DFT results

We ran GGA-PBEsol on La2Mn2O3Te2 (Immm) (remark: without LO-TO splitting) and found that its highest optical phonon frequency at Γ is 426 cm^-1.
We ran GGA-PBEsol on BaGeP2Se8 (C2/m) (remark: without LO-TO splitting) and found that its highest optical phonon frequency at Γ is 391 cm^-1.
We ran r²SCAN on In2Ga2PSb3 (Cm) (at 4.5 GPa) (remark: without LO-TO splitting) and found that its highest optical phonon frequency at Γ is 364 cm^-1.
We ran r²SCAN on Mg2ZnO3 (Cc) (-2.4% biaxial strain in the (001) plane) (remark: without LO-TO splitting) and found that its highest optical phonon frequency at Γ is 582 cm^-1.
When TaWMo4 (Cmmm) (-3% biaxial strain in the (010) plane, other dimensions held) is calculated with r²SCAN (remark: without LO-TO splitting), the highest optical phonon frequency at Γ is 304 cm^-1.
When FePtP (P4/nmm) is calculated with r²SCAN (remark: without LO-TO splitting), the highest optical phonon frequency at Γ is 493 cm^-1.
When SnGeSi6 (Cm) is calculated with MACE-MPA-0 (machine-learned potential) (remark: without LO-TO splitting), the highest optical phonon frequency at Γ is 410 cm^-1.
We ran PET-OMat-S (machine-learned potential) on NbCo2Zn (Fm-3m) (remark: without LO-TO splitting) and found that its highest optical phonon frequency at Γ is 224 cm^-1.